Simulation summary

| crystal | case | functional | remark | result |
|---|---|---|---|---|
| methylated amorphous SiO2 (a model of SiOCH), with 2.8 Si-CH3 and 1.4 OH per nm² | reaction O-H* + RuCp2 → O-Ru(C5H5)* + CpH (RuCp2 = bis(cyclopentadienyl)ruthenium) at a full inhibitor layer of (dimethylamino)trimethylsilane (bound by SiMe3(NMe2) + H* → SiC3H9* + C2H7N; 0.7 per nm²), 1.45 nm² cell | optB88-vdW//r²SCAN+rVV10 | not checked against measurements; one patch of a glass that a learned potential made; the slab may have a lower form | apparent activation energy relative to the separated reactants 1.56 eV; energy barrier with respect to the adsorbed state 2.35 eV; inhibitor-induced shift in transition-state energy (inhibited minus uninhibited surface, each at its best site) 0.51 eV; reaction energy from the separated reactants to the adsorbed products 0.72 eV; net reaction energy with reactants and products at infinite separation 2.22 eV |
| bare Cu(111) | reaction HfI4 → HfI3* + I* at a full inhibitor layer of butanethiol (bound by BuSH → C4H9S* + ½ H2; 6.1 per nm²), less one molecule per cell,, 1.48 nm² cell | optB88-vdW//r²SCAN+rVV10 | not checked against measurements; includes a rearrangement of the surface; the inhibitors move aside, over an unknown barrier; the top may be a constrained point on the way into the layer | apparent activation energy relative to the separated reactants 0.42 eV; inhibitor-induced shift in transition-state energy (inhibited minus uninhibited surface, each at its best site) 2.39 eV |
| Ru(0001) (clean surface) | reaction HfI4 → HfI3* + I* at a full inhibitor layer of ethanol (bound by EtOH → C2H5O* + ½ H2; 5.7 per nm²), slab cell with a surface area of 1.57 nm² | rev-vdW-DF2//r²SCAN+rVV10 | not checked against measurements; from a constrained structure, not a true saddle; includes a rearrangement of the surface; other bonds change too; the inhibitors move aside, over an unknown barrier; the top may be a constrained point on the way into the layer | apparent activation energy relative to the separated reactants 0.73 eV; inhibitor-induced shift in transition-state energy (inhibited minus uninhibited surface, each at its best site) 5.67 eV |
| a-HfO<sub>2</sub> slab with 6.7 surface OH per nm² | reaction O-H* + Hf(NMe2)4 → O-Hf(NMe2)3* + HNMe2 (Hf(NMe2)4 = tetrakis(dimethylamido)hafnium) at a full inhibitor layer of methanethiol (bound by MeSH + OH* → CH3S* + H2O; 3.3 per nm²), slab cell with a surface area of 1.19 nm² | rev-vdW-DF2//r²SCAN+rVV10 | not checked against measurements; from a constrained structure, not a true saddle; one patch of a glass that a learned potential made | apparent activation energy relative to the separated reactants -1.05 eV; inhibitor-induced shift in transition-state energy (inhibited minus uninhibited surface, each at its best site) 0.62 eV |
| a-Al<sub>2</sub>O<sub>3</sub> slab with 7.2 surface OH per nm² | reaction Mo(CO)6 → Mo(CO)5* + CO at a full inhibitor layer of butanoic acid (bound by nPrCOOH + OH* → C4H7O2* + H2O; 4.5 per nm²), slab cell with a surface area of 1.11 nm² | ωB97M-V//r²SCAN+rVV10 | not checked against measurements; a surface atom is drawn up, over an unknown barrier; from a constrained structure, not a true saddle; one patch of a glass that a learned potential made; the slab has a lower form | apparent activation energy relative to the separated reactants 4.41 eV; energy barrier with respect to the adsorbed state 4.95 eV |
| W(110) (clean surface) | reaction Hf(NMe2)4 → Hf(NMe2)3* + NMe2* (Hf(NMe2)4 = tetrakis(dimethylamido)hafnium) at a full inhibitor layer of pyrrole (bound by pyrrole → C4H4N* + ½ H2; 4.7 per nm²), slab cell with a surface area of 1.48 nm² | optB88-vdW//r²SCAN+rVV10 | not checked against measurements; from a constrained structure, not a true saddle | apparent activation energy relative to the separated reactants 3.60 eV; energy barrier with respect to the adsorbed state 4.88 eV; inhibitor-induced shift in transition-state energy (inhibited minus uninhibited surface, each at its best site) 6.56 eV |
| a-Si<sub>3</sub>N<sub>4</sub> with 4.3 NH<sub>2</sub>/nm² and 4.3 NH/nm² | reaction [C2H2N3]* + Ru(EtCp)2 → EtCp* + [C2H2N3]Ru(EtCp) (Ru(EtCp)2 = bis(ethylcyclopentadienyl)ruthenium) at a full inhibitor layer of 1,2,4-triazole (bound by triazole + NH2* → C2H2N3* + NH3; 3.4 per nm²), slab cell with a surface area of 1.16 nm² | optB88-vdW//r²SCAN+rVV10 | not checked against measurements; from a constrained structure, not a true saddle; its edge-sharing tetrahedra may be unusually reactive; one patch of a glass that a learned potential made; the slab has a lower form | apparent activation energy relative to the separated reactants 3.67 eV; energy barrier with respect to the adsorbed state 4.76 eV |
| clean (100) surface of TiN | reaction [C8H10N]* + Ru(EtCp)2 → EtCp* + [C8H10N]Ru(EtCp)* (Ru(EtCp)2 = bis(ethylcyclopentadienyl)ruthenium) at a full inhibitor layer of N,N-dimethylaniline (bound by PhNMe2 → C8H10N* + ½ H2; 2.2 per nm²), slab cell with a surface area of 1.78 nm² | rev-vdW-DF2//r²SCAN+rVV10 | not checked against measurements; from a constrained structure, not a true saddle | apparent activation energy relative to the separated reactants 6.33 eV |
| amorphous Si<sub>2</sub>N<sub>2</sub>O network | reaction Si-N + H2 → Si-H + H-N of one molecule with one Si-N bond, 3-bond average, typical sites | PBE0-D3(BJ) on r²SCAN+rVV10 geometries | barely checked against measurements; a learned potential made the glass; probably about 0.2 eV too low, to judge by coupled cluster on molecules; at some sites the attacked bond doesn't fully break | TS energy (relative to the isolated molecule and bare glass) 2.70 eV; E<sub>act</sub> with respect to the molecule's most favorable state next to the bond 2.24 eV |